First-principles data

An O atom (bonded to 1 Ga and 3 Zn; 2.94 Å from the defect) at interstitial H (charge +1; as a hydroxyl; nearest metals Zn at 2.4 Å, Zn at 2.5 Å, Ga at 2.6 Å, In at 2.8 Å and Zn at 2.8 Å) in amorphous InGaZnO4 (cooled at 270 K/ps) was studied in LAK on r²SCAN geometries (remark: such values missed their lab check; a learned potential made the glass; includes a lasting rearrangement of the glass), where its C_Q (e²qQ/h) of ¹⁷O equals -3.24 MHz.